Simulation summary

amorphous Si3N4 with 4.3 NH2 and 4.3 NH per nm², reaction N-H* + Ru(tmm)(CO)3 → N-Ru(CO)3(tmm·H)* (Ru(tmm)(CO)3 = tricarbonyl(trimethylenemethane)ruthenium) at a full inhibitor layer of pivalic acid (bound by tBuCOOH + NH2* → C5H9O2* + NH3; 3.4 per nm²), less one molecule per cell,, 1.16 nm² cell, gas at 10 Pa
functional: transition-state theory on ωB97M-V//r²SCAN+rVV10
remark: not checked against measurements; from a constrained structure, not a true saddle; its edge-sharing tetrahedra may be unusually reactive; one patch of a glass that a learned potential made; the slab has a lower form; with estimated vibrations
log10(k/s⁻¹) from the adsorbed state at 250 °C: -6.1